{"formula": "Sc2Au4Zn5", "sg": "Fmmm", "xc": "DFT-r2SCAN", "volume per atom [Å³/atom]": 17.8}
{"formula": "RbPdInCl6", "sg": "P312", "xc": "r2SCAN+rVV10", "m_e* in the ab plane [m₀]": 34, "electron mass parallel to the c-axis [m₀]": 29}
{"formula": "C8H10N4O4S", "sg": "P-1", "xc": "r2SCAN+rVV10", "electron density-of-states effective mass [m₀]": 5.0, "effective DOS N_c (T = 300 K) [cm⁻³]": 2.8e+20, "ΔE to next CB [eV]": 0.02, "hole eff. mass [m₀]": 9.0, "hole DOS mass m_dh [m₀]": 7.0, "effective valence band density of states (300 K) [cm⁻³]": 4.7e+20}
{"formula": "C12H18O4", "sg": "Cc", "xc": "r2SCAN+rVV10", "bulk/shear modulus ratio": 1.99, "v_l [km s⁻¹]": 3.93, "speed of sound (transverse waves) [km s⁻¹]": 2.15, "v_m [km s⁻¹]": 2.40, "θ_Debye [K]": 355, "minimum lattice thermal conductivity κ_min [W/(m K)]": 1.1}
{"formula": "Mg6Ag5Zn", "sg": "P2/m", "xc": "DFT-r2SCAN", "interband imaginary permittivity ε″ at 0.5 eV": 47, "interband imaginary permittivity ε″ at 0.75 eV": 29, "interband imaginary permittivity ε″ at 1 eV": 16, "interband imaginary permittivity ε″ at 1.25 eV": 16, "interband imaginary permittivity ε″ at 1.5 eV": 21, "interband imaginary permittivity ε″ at 2 eV": 21}
{"formula": "HfZr2Ni4As4", "sg": "Pm", "xc": "DFT-r2SCAN", "G [GPa]": 68.2, "Young's modulus E [GPa]": 177, "lateral contraction ratio ν": 0.30, "density [g/cm3]": 8.44, "B [GPa]": 145, "universal anisotropy index A^U": 0.12}
{"formula": "Au5Zn7", "sg": "C2/m", "xc": "DFT-r2SCAN", "⟨V_Bader⟩(Au) [Å³]": 21.5, "⟨V_Bader⟩(Zn) [Å³]": 13.0}
{"formula": "HfMoO4", "sg": "I4_1/amd", "xc": "r2SCAN+U", "single-crystal elastic constant C11 [GPa]": 594, "single-crystal elastic constant C12 [GPa]": 118, "single-crystal elastic constant C13 [GPa]": 122, "single-crystal elastic constant C33 [GPa]": 588, "single-crystal elastic constant C44 [GPa]": 106, "single-crystal elastic constant C66 [GPa]": 100}
{"formula": "Pd4AlSi", "sg": "Pnma", "xc": "DFT-r2SCAN", "interband imaginary permittivity ε″ at 3 eV": 11, "interband imaginary permittivity ε″ at 5 eV": 6.7}
{"formula": "ScNiSb", "sg": "P63/mmc", "xc": "DFT-r2SCAN", "interband imaginary permittivity ε″ at 3 eV": 9.7, "interband imaginary permittivity ε″ at 5 eV": 8.6}
{"formula": "C11H15NO5", "sg": "P-1", "xc": "r2SCAN+rVV10", "electron density-of-states effective mass [m₀]": 12, "effective DOS N_c (T = 300 K) [cm⁻³]": 1e+21, "ΔE to next CB [eV]": 0.15, "hole eff. mass [m₀]": 4.9, "hole DOS mass m_dh [m₀]": 7.6, "effective valence band density of states (300 K) [cm⁻³]": 5.2e+20}
{"formula": "FeNi2Pt", "sg": "I-4m2", "xc": "DFT-r2SCAN", "volume-normalized absorption cross section of a small nanosphere in water (400–700 nm) [μm²/μm³]": 11, "volume-normalized absorption cross section of a small nanosphere in water (700–1350 nm) [μm²/μm³]": 4.1}